Computed values

Crystal & Space group & Functional & B$_{0}$ [GPa] \\
\hline
tetragonal Sr$_{8}$As$_{5}$Br & I$\bar{4}$ & r2SCAN+rVV10 & 38 \\